First-principles data

Formula	Space group	Functional	Remark	Result
Ba2AsSbS6	Fm-3m	PBEsol	doubtful: it includes the strain energy of another functional's geometry	formation energy -0.88 eV/atom
LaAgTa2O7	I-4m2	PBE	-	volume 15.2 Å³/atom